Computed values

gas-phase reaction HfCl(OH)3 → Hf(OH)3 + Cl | PBE0-D3(BJ) | Hf-Cl bond length to the leaving ligand in the reactant 2.361 angstrom | cumulative Wiberg-Mayer bond order of the leaving ligand to the remaining fragment 0.91 | relaxed bond force constant k_relaxed for the bond that dissociates 220 N/m | q_Bader(LG), reactant (LG = leaving group) -0.69 e | electronic bond dissociation energy without fragment relaxation 535 kJ mol⁻¹